r²SCAN run on RhIn7GeO8 in F-43m finished: E above hull = 0.0 meV/atom, cohesive energy (E_coh) = 4.41 eV/atom, crystal density = 7.05 g/cm^3